Calculated properties

When a surface W atom (bonded to 10 W, and to C and O of the adsorbate; 0.1 Å above the adsorbate-free surface's top heavy atom; one of 3 alike) beside the adsorbed product of the step Ru(dmbd)(CO)3 → Ru(dmbd)(CO)2* + CO* (dmbd = 2,3-dimethylbutadiene) on bare W(110) (coverage 0.88 per nm²) is calculated with r2SCAN+rVV10 (remark: the product may have lower forms), the smallest bond length d(W–W) is 2.72 angstrom, the longest W-W bond distance is 3.14 angstrom, the surface–adsorbate W–C bond length is 2.22 angstrom and the surface–adsorbate W–O bond length is 2.27 angstrom.